Simulation summary

Calculations on Sc on Mg's site in MgO (space group Fm-3m) (charge 0, spin 1/2, about D4h symmetry, nucleus: Mg with 6 O at 2.10 to 2.11 Å, 2.98 Å from the atom with the most spin, mean of 4 alike) with HSE (remark: the isotropic part lacks core polarization) yield an isotropic part of the ²⁵Mg hyperfine tensor of 0.70 MHz and a ²⁵Mg axial hyperfine parameter b (A∥ = a + 2b) of -0.24 MHz.

Calculations on O diffusion along the Σ19 (116)[1-10] symmetric tilt grain boundary in bcc W with GGA-PBEsol (remark: the same calculation in r2SCAN missed its lab check) yield an interstitial O E$_m$ ∥ [1$\bar{1}$0] of 0.97 eV and an interstitial O E$_m$ ∥ [33$\bar{1}$] of 3.33 eV.

Calculations on AlP (aluminum phosphide) (space group F$\bar{4}$3m) (sheared along [$\bar{1}$$\bar{1}$2] on (111), cell otherwise free to relax) with r²SCAN yield an Al-P bond length (most elongated bond of this type) under a shear strain of 17.5% of 2.402 Å, an Al-P bond length (most elongated bond of this type) under a shear strain of 21% of 2.419 Å and an Al-P bond length (most elongated bond of this type) under a shear strain of 24.5% of 2.441 Å.

With PBEsol + Landauer transport, we obtain for Co in place of Si at the (101) twin boundary in C54-phase TiSi$_2$ (2.49 solute atoms per nm², axes named a < b < c) (remark: the same calculation in r2SCAN missed its lab check on pure metals' clean boundaries; the functionals differ widely on the added resistance; what a magnetic solute adds depends strongly on the functional; the functionals differ on the solute's moment; may not be converged) an AR_↑ of 2.03 fΩ m² and a specific resistance, ↓ spin channel only of 2.34 fΩ m².

Calculations on Si on Zr's site in amorphous ZrB2 (mean over sites) with RPBE on r2SCAN geometries (remark: not checked against measurements; a learned potential made the glass) yield a substitution energy with bulk Si and bulk Zr as reference states of 2.79 eV.

Calculations on an As substitutional paired with an interstitial H atom in diamond (carbon) (spin magnetic moments of 0 and 1 μB in charge states +2 and +1, respectively) with r²SCAN (remark: the pair isn't bound at some charges; such values missed their lab check) yield a relaxation energy in charge state +2, from the equilibrium geometry of charge state +1 of 0.33 eV, a Huang–Rhys factor in charge state +2, starting from the geometry of charge state +1 of 5.6, an effective mode energy in charge state +2, one-dimensional +2/+1 configuration coordinate of 59 meV, a relaxation energy in charge state +1, from the equilibrium geometry of charge state +2 of 1.36 eV, a Huang–Rhys factor in charge state +1, starting from the geometry of charge state +2 of 13 and an effective mode energy in charge state +1, one-dimensional +2/+1 configuration coordinate of 103 meV.

With r2SCAN on r2SCAN+rVV10 geometries, we obtain for a Pca2_1 ZrO$_2$ (001) slab in vacuum (6 cation layers) (P ∥ c, 1×2 lateral cell, 2 OH⁻ on the positive end and 2 H⁺ on the negative end, 1 Zr replaced by La and 1 O replaced by F per 53 Å² cell, dopants in the central layers) (remark: not checked against measurements; includes a rearrangement of a face) a La doping energy relative to hexagonal La$_2$O$_3$ and HF as reactants and monoclinic ZrO$_2$ and H$_2$O as products of -0.999 eV per La.

Calculations on an O atom (bonded to 1 In, 1 Ga and 1 Zn; 2.60 Å from the defect) at interstitial H (charge -1; as H on metal; nearest metals In at 1.8 Å, Zn at 2.0 Å, In at 2.6 Å, Ga at 3.0 Å and Ga at 3.2 Å) in amorphous InGaZnO_x (In/Ga/Zn molar ratio 4/1/1) with LAK on r2SCAN geometries (remark: such values missed their lab check; a learned potential made the glass; usually not the lowest form at this charge) yield a nuclear quadrupole coupling constant C_Q of ¹⁷O of 5.49 MHz.

With r2SCAN+rVV10, we obtain for the reaction O-H* + AlCl3 → O-AlCl2* + HCl (first ligand exchange) on chlorinated α-Al$_2$O$_3$(0001) (terminal Cl density 5.1 nm⁻², bridging OH density 5.1 nm⁻²) (in-plane supercell area of 1.37 nm²) (remark: not checked against measurements) an initial-state adsorption energy ΔE$_{ads}$ (negative if energetically favourable) of -0.75 eV, a reaction energy from separated reactants to separated products of -0.18 eV, an energy of the adsorbed products relative to the separated reactants, prior to desorption of -0.32 eV and a desorption energy of the gaseous byproduct of 0.14 eV.

With r²SCAN, we obtain for an ordered substitutional alloy with Ta occupying 1/16 of the Cu sites in Cu (copper) (space group Fm$\bar{3}$m) (charge-neutral Cu$_{15}$Ta supercell (Im-3m) under uniaxial tensile stress along [110]) a true stress in tension at 1% strain of 1.20 GPa, a true stress in tension at 2.5% strain of 2.61 GPa, a true stress in tension at 5% strain of 3.94 GPa, a true stress in tension at 6.2% strain of 4.11 GPa and a true stress in tension at 7.5% strain of 3.96 GPa.

Calculations on silicon on the gallium sublattice at the Sb-core 90° Shockley partial dislocation in GaSb (gallium antimonide) (space group F$\bar{4}$3m) (Burgers vector 1/6⟨112⟩, line along ⟨110⟩, glide plane (111), core structure: glide set, with the double-period reconstruction, one defect per 17.3 Å of line) with r²SCAN (remark: not checked against measurements; includes the potential of a charged line, which depends on the cell) yield a (-1/-3) transition level above the bulk valence band maximum for the defect at the dislocation core of 0.13 eV.

With PBEsol on rescaled r2SCAN geometries, we obtain for a free-standing (100) slab, 1.05 nm thick, of OsAl (space group Pm$\bar{3}$m) (7 atomic layers, symmetric Al termination) an electronic density of states at the Fermi energy, N(E$_F$) of 0.571 states/(eV atom).

With HSE06-D3(BJ)//r2SCAN+rVV10, we obtain for the etch step (*N)2(*NH)Si(OH) + H2O(g) + H2O(g) → (*N)(*NH)Si(OH)2 + *NH + H2O(g) (H2O breaking the Si-N back bond (to *N), with a second H2O as the proton's relay) on NH$_2$/NH-terminated β-Si$_3$N$_4$(0001) (6.0 NH$_2$/nm², 6.0 NH/nm²) (simulation cell of 1.50 nm²) (remark: not checked against measurements; a better way to the gas may need less) a desorption energy E$_{des}$ of the volatile product of 0.31 eV.

Calculations on the reaction S(g) → S(surface) on initially unpassivated ruthenium (10$\bar{1}$0) surface with sulfur adsorbed to an areal density of 17.4 atoms/nm² (surface area of 0.92 nm² per cell) with rev-vdW-DF2//r2SCAN+rVV10 (remark: r2SCAN+rVV10 missed its lab check; a rebuilt layer, which a real surface needn't reach; r2SCAN+rVV10's magnetism here may be an artefact) yield a mean ΔE$_{rxn}$ from zero up to this coverage of -4.45 eV.

With rev-vdW-DF2, we obtain for the reaction Al(Me-amd)Cl* → Al(Me-amd)* + Cl* on Al-terminated NiAl(100) (Me-amd: N,N'-dimethylacetamidinate) (remark: this method puts whole depositions too far uphill) a reaction energy for separately adsorbed reactants and products of 0.02 eV.

With PBEsol on HSE06 geometries, we obtain for S on O's site next to interstitial Cu in monoclinic HfO2 (space group P21/c) (charge +2, spin 1/2, on the O site with 3 Hf at a mean 2.08 Å, about C1 symmetry, nucleus: Cu with 3 O at 1.91 to 1.95 Å, 1 S at 2.25 Å and 2 Hf at 2.60 to 2.61 Å, part of the defect and with the most spin) a N↑ − N↓ in the atom's Voronoi cell of 0.436 electrons.

With GGA-PBEsol, we obtain for wz-GaN:Li,Si with 12.5% Li and 25% Si as percentages of all cation sites (zero stress, single Ga$_{30}$Si$_{12}$Li$_6$N$_{48}$ SQS, homogeneous polarization switching via the nonpolar h-BN-like phase) (remark: the same calculation in r2SCAN+rVV10 missed its lab check; real films switch at far lower fields) a theoretical intrinsic coercivity from the steepest slope of the polarization-reversal path, forward of 40.8 MV/cm and an intrinsic coercive field from the maximum slope of the switching path, backward of 46.7 MV/cm.

Calculations on H in place of one Ir atom 3.5 Å below the Si-terminated IrSi(011) surface (axes b < a < c, H sits at the side of the vacancy, whose formation is included) with rev-vdW-DF2 yield a H height above the topmost atoms of the clean surface of -3.72 Å, a H offset from the lattice site of 1.28 Å, a distance between H and the closest Ir atom of 1.66 Å, a distance between H and the closest Si atom of 1.91 Å, a H Bader charge of -0.19 e and a maximum atomic displacement d$_{max}$ in the host of 0.53 Å.

Calculations on a random distribution of aluminum vacancies in YAl (space group Cmcm) (c = 6.2/100 per lattice site, or 12% relative to Al sites only) with r2SCAN on PBEsol geometries (remark: even the perfect host changes shape in PBEsol, so it may not keep this structure; many defects may have changed form on relaxing; a cell changed shape, which a film might not allow; not fully relaxed) yield an electronic density of states at the Fermi energy, N(E$_F$) of 0.85 states/(eV atom).

With r2SCAN + Landauer transport, we obtain for the L10 TiAl(101) / 7 atomic planes of N-terminated rock-salt TiN(111) / L10 TiAl(101) junction (in bottom-up order, commensurate supercell of 2:4:2 surface cells, at most 4% strain, no twist between close-packed rows, electrodes mutually aligned) (remark: this method missed its lab check on sharp joins of pure metals; an idealized interface; may not be converged; its magnetic state is unsure) a mean electron reflection coefficient for incidence from the bottom TiAl layer of 67.9 % and an average reflection probability of electrons arriving from the overlying TiAl of 79.2 %.

Calculations on the gas-phase dissociation MnCp(CO)(PF3) → MnCp(CO) + PF3 with ωB97M-V//ωB97X-D3(BJ) (remark: not checked against measurements; a ground state's spin is unsure) yield a 0 K bond dissociation energy of 0.85 eV.

Calculations on the gas-phase dissociative electron attachment e⁻ + Sn(OEt)4 → Sn(OEt)3 + OEt⁻ with ωB97M-V//ωB97X-D3(BJ) (remark: not checked against measurements) yield a thermochemical reaction threshold ΔE(0 K) of 1.62 eV.

Calculations on substitutional Ti on the Si sublattice at the Σ3 (112)[1$\bar{1}$0] symmetric tilt boundary in fluorite CoSi$_2$ (segregant areal density 2.89 nm^-2) with LAK + Landauer transport (remark: the same calculation in r2SCAN missed its lab check on pure metals' clean boundaries; may not be converged) yield a change in specific resistance relative to the clean grain boundary of -0.030 fΩ m², a resistance-area product of 1.77 fΩ m², a ⟨R⟩, average electron reflection probability of 58.8 % and a ballistic Landauer conductance per unit area of 0.3323 ×10¹⁵ S/m².

With DD-PBE0 on HSE06 geometries, we obtain for vanadium replacing Al in 2H-aluminum nitride (charge +1, spin 1/2, about Cs symmetry, nucleus: Al with 4 N at 1.88 to 1.92 Å, 3.12 Å from the atom with the most spin) (remark: sensitive to the k-mesh; rough, as it's sensitive to the k-mesh; the isotropic part lacks core polarization) a ²⁷Al isotropic hyperfine coupling constant of 0.38 MHz and a b(²⁷Al) = (A$_∥$ − A$_{iso}$)/2 of 0.48 MHz.

Calculations on an O atom (bonded to 2 In and 1 Ga; 3.51 Å from the defect) at an O vacancy (charge +2; the missing O was bonded to 3 In; nearest metals In at 1.8 Å, In at 2.1 Å, In at 2.5 Å, In at 3.3 Å and Ga at 3.3 Å) in amorphous In-Ga oxide (In:Ga = 2:1) with r²SCAN (remark: such values missed their lab check; a learned potential made the glass; includes a lasting rearrangement of the glass) yield a nuclear quadrupole coupling constant C_Q of ¹⁷O of 4.13 MHz and a η$_Q$ of 0.14.

With rev-vdW-DF2, we obtain for the reaction Co(tmeda)Cl2(g) + 2 Zn(C2H5)2(g) → Co(s) + 2 Zn(C2H5)Cl(g) + CH3N(CH3)CHCHN(CH3)CH3(g) + C2H4(g) + C2H6(g) + H2(g) (tmeda: tetramethylethylenediamine) (remark: this method missed its lab check, putting depositions too far uphill) an E$_{elec}$(products) − E$_{elec}$(reactants) of -0.26 eV, a Δ$_r$G at 200 °C, p$_i$ = 1 bar for every gas of -2.61 eV, a Δ$_r$G at 300 °C, p$_i$ = 1 bar for every gas of -3.03 eV and a Δ$_r$G at 400 °C, p$_i$ = 1 bar for every gas of -3.44 eV.

Calculations on an H atom (neighbours Ga at 1.66 Å (which has 3 O), Ga at 1.83 Å (4 O); nearest O at 2.77 and 2.79 Å) at an O vacancy holding one H (charge +1; as H on metal; the missing O was bonded to 3 Ga; nearest metals Ga at 1.8 Å, Ga at 1.9 Å, Ga at 2.9 Å, Ga at 3.5 Å and Zn at 3.5 Å) in amorphous GaZnO_x (Ga/Zn = 2/1) with LAK on r2SCAN geometries (remark: such values missed their lab check, which had only other elements; a learned potential made the glass) yield a ²H quadrupole coupling constant C_Q of 0.071 MHz and a η$_Q$ of 0.32.

Calculations on the band of the antisymmetric C-H stretch of CH3 bonded to Si (6 modes per cell) at the reacting site after the step O-H* + SiMe3(NMe2) → O-SiMe3* + HNMe2 on OH–Si(111) with one OH on every atop site (in-plane cell area of 1.2 nm²) with r2SCAN+rVV10 (remark: an idealized termination; the product may have lower forms) yield a minimum harmonic wavenumber among the band's modes of 3076 cm⁻¹, a highest harmonic frequency in the band of 3118 cm⁻¹, a harmonic wavenumber for polarization perpendicular to the surface of 3092 cm⁻¹ and an infrared absorption wavenumber (harmonic approx., in-plane field) of 3100 cm⁻¹.

Calculations on the exchange reaction W(CH$_3$)$_3$Br$_2$(g) + Al(CH$_3$)$_3$(g) → W(CH$_3$)$_4$Br(g) + Al(CH$_3$)$_2$Br(g) with transition-state theory with Eckart tunneling on PBE0-D3(BJ)//ωB97X-D3(BJ) (remark: not checked against measurements; overstated, as the saddle lies below the reactants; strong spin-orbit coupling is left out) yield a log10 of the high-pressure-limit rate constant (cm³ molecule⁻¹ s⁻¹) at 100 °C of -14.6, a log10 of the high-pressure-limit rate constant (cm³ molecule⁻¹ s⁻¹) at 200 °C of -14.7, a log10 of the high-pressure-limit rate constant (cm³ molecule⁻¹ s⁻¹) at 300 °C of -14.7 and a log10 of the high-pressure-limit rate constant (cm³ molecule⁻¹ s⁻¹) at 400 °C of -14.7.

With DD-PBE0 on HSE06 geometries, we obtain for Ta replacing Hf in ordered Hf$_{0.5}$Zr$_{0.5}$O$_2$ (space group Pc) (polar orthorhombic phase, alternating Hf/Zr (001) layers, charge state -2, S = 1/2, approximately C1 symmetry) (remark: this charge is never the stable one) a sum of Hf atomic spin populations of 0.09 electrons, a sum of O atomic spin populations of 0.26 electrons, a sum of Ta atomic spin populations of 0.60 electrons and a sum of Zr atomic spin populations of 0.04 electrons.

Calculations on an isolated Cu adatom at the A step of stepped Os(0001) (square microfacet) with transition-state theory on RPBE with r2SCAN+rVV10's prefactor (remark: the same calculation in r2SCAN+rVV10 missed its lab check on barriers) yield a per-path rate constant for hopping along the foot of the step at 25 °C of 2400 s⁻¹, a per-path rate constant for hopping along the foot of the step at 100 °C of 190000 s⁻¹, a per-path rate constant for hopping along the foot of the step at 250 °C of 2.8e+07 s⁻¹ and a per-path rate constant for hopping along the foot of the step at 400 °C of 4.4e+08 s⁻¹.

Calculations on an O atom (neighbours Zn at 1.93 Å (which has 4 O), Zn at 1.99 Å (5 O), Zn at 2.03 Å (6 O), In at 2.09 Å (5 O)) in a-InGaZnO$_4$ (cooling rate 270 K/ps) (defect-free, melt-quenched sample 7, broadened by 1 eV, energy scale aligned to the experimental peak of ZnO) with LAK with a full core hole on r2SCAN geometries (remark: such values missed their lab check; a learned potential made the glass) yield a leading-edge position of the O K-edge XAS at σ$_{abs}$ = 0.25 Mb of 531.53 eV, a center of gravity of the O K-edge absorption from 528 to 548 eV of 538.80 eV, an energy position of peak 1 of 3 in the O K-edge X-ray absorption near-edge structure of 534.9 eV, an O K-edge XAS peak position (peak 2 of 3) of 536.8 eV and an E$_{peak}$ (O K-edge absorption, peak 3 of 3) of 541.2 eV.